{"formula": "YWN3", "sg": "Pm, #6", "xc": "PET-OMat-S (machine-learned potential)", "bulk modulus [GPa]": 115}